Crystal  Case  Method  Remark  Result
the aqueous cleavage of the Si-N bond of Si(NH2)F2-NH2 (a cluster model of silicon nitride) by acid hydrolysis with H3O⁺  3 further explicit waters, etchant at 1 mol/L, associative path  ωB97M-V/SMD//B3LYP-D4  this method missed its lab check; no saddle was found, so a constrained structure stands in for it  ΔE‡_el (separated reactants → TS1, Si-O bond formation) -33.7 kJ/mol
wet-chemical oxidation of the Ge-H bond in a Ge(SiH3)F2-H cluster representing SiGe by aqueous HO2⁻  extra explicit H2O: 3, etchant: 1 mol/L, reaction type: multistep oxidation  ωB97M-V/SMD//B3LYP-D4  this method missed its lab check; no saddle was found, so a constrained structure stands in for it  ΔE‡_el (separated reactants → TS1, Ge-O bond formation) -31.9 kJ/mol
aqueous hydrolysis of the germanium model compound Ge(GeH3)3-GeH3 at the Ge-Ge bond  3 additional explicit water molecules, pure water, direct pathway without an adduct  ωB97M-V/SMD//B3LYP-D4  this method missed its lab check; no saddle was found, so a constrained structure stands in for it  electronic energy of the first transition state relative to the separated reactants (Ge-O forms, Ge-Ge breaks and H transfer) 148.3 kJ/mol